Calculated properties

compound & space group & theory & result \\
\hline
KCo2P2 & #139 & hybrid DFT (HSE06) & DOS near EF (about ±0.2 eV) 0.201 states/eV per atom \\
AgCOBr & #31 & r2SCAN+D3(BJ) & lowest zone-centre optic mode frequency (negative when imaginary) 33.20 cm-1 \\